DFT results

| Compound | Symmetry | System | Functional | Remark | Result | expt. |
|---|---|---|---|---|---|---|
| MgBaO2 | P4/nmm | (100) surface plane, 11.8-Å-thick slab | HISS | - | E_vac − E_CBM 0.94 eV | - |
| Ag4TeSe5 | I4/m | - | PET-OMat-S (machine-learned potential) | without LO-TO splitting | highest Γ-point phonon frequency 151 1/cm | - |
| Ni5Pt3 | C2/m | lead dopant on a platinum site (site 2 of 2), 1 out of 9 | OFR2 | - | density of states within about 0.4 eV of the Fermi energy 1.288 states/eV per atom; spin polarization around the Fermi energy -53.98 %; total spin magnetic moment of the cell 11.45 μ_B; highest spin moment of any atom 0.768 μ_B | - |
| MoNb | P4/nmm | (100) surface plane, 6.8-Å-thick slab | r2SCAN | - | mean nearest-neighbor separation 2.715 angstrom; distance between the top and bottom atomic planes of the slab 4.602 angstrom; minimum interatomic distance 2.661 angstrom | - |
| Ga2Rh2Sr | Fddd | - | r2SCAN | - | average volume per atom 20.4 Å³/atom | - |
| HgZn5Cd2S2Te6 | Amm2 | - | PBEsol | - | mixing enthalpy with respect to Pmm2 CdHg3STe3 and Pmm2 CdZn3STe3 2.380 meV/atom | - |
| Bi2Sn2KRb | P3m1 | neutral bismuth vacancy (site 1 of 2), simulation box of 24 atoms | BLYP | doubtful | total spin magnetic moment of the cell 1 μ_B | - |
| Al6PtNi3Ru2 | P4/mmm | - | r2SCAN | - | unit cell dimension a 3.005 angstrom; unit cell dimension c 16.95 angstrom | - |
| W3TaSSe7 | P3m1 | neutral selenium vacancy (site 6 of 7), simulation box of 36 atoms | HSE06 | - | density of states within about 0.4 eV of the Fermi energy 0.169 states/eV per atom | - |
| Mg3PdIn | C2/m | (110) surface, 8.3 Å film | PBEsol | - | electron work function 3.71 eV | - |
| Zn2Pd5Mg | I4/mmm | - | r²SCAN+D3(BJ)+SOC | - | density of states within about 0.2 eV of the Fermi energy 0.208 states/eV per atom | - |
| Cd5STe4 | Cm | - | Stillinger-Weber (force field) | - | average volume per atom 32.0 Å³/atom | - |
| GaAl3P2As2 | Amm2 | - | PBEsol | - | isotropic aggregate VS 3.538 km/s; elastic-constant Debye temperature TD 421.0 K | - |
| PdRhO2 delafossite | - | (10-10) surface plane, 5.2-Å-thick slab | HSE06 | - | electron work function 5.16 eV | - |
| In2Te5 (diindium pentatelluride) | C2/m | - | LDA | - | calculated band gap 0.58 eV | - |
| Ir4Fe5 | I4/mmm | - | mBEEF | not the ground state | magnetic moment per atom 1.65 μ_B/atom | - |
| Co3PdSiGe3 | Cm | - | SevenNet-l3i5 (machine-learned potential) | - | bulk modulus B 147 GPa | - |
| hcp calcium | - | (0001) surface plane, 12.8-Å-thick slab | r²SCAN+D4 | - | electron work function 3.15 eV | Ca (Fm-3m): work function 2.87 eV (photoelectric) |
| manganese aluminum boride MAB phase | Cmmm | tungsten dopant on a manganese site, 1 out of 10 | MACE-MPA-0 (machine-learned potential) | - | substitution energy E_sub 0.94 eV | - |
| V3Fe2 | P4/mmm | - | PBEsol+DMFT | - | calculated band gap 0.00 eV | - |
| Ga3Co4Ge | P4/mmm | (110) surface plane, 10.0-Å-thick slab | HSE12 | doubtful: it includes the strain energy of another functional's geometry | surface formation energy 0.58 J m⁻² | - |
| SnZn2Mg3 | P4/mmm | (110) surface plane, 4.7-Å-thick slab | r²SCAN+SOC | - | electron work function 3.79 eV | - |
| NpOSe | P4/nmm | antimony dopant on a selenium site, 1 out of 8 | r2SCAN | doubtful | density of states within about 0.4 eV of the Fermi energy 0.528 states/eV per atom; spin polarization around the Fermi energy 69.98 % | - |
| Ge2N2O | Cm | Ir substituting for Ge, 1 in 12 | PBEsol | doubtful: it relaxed to a cell whose proportions differ from the given one's by over 8% | substitution energy E_sub 5.02 eV | - |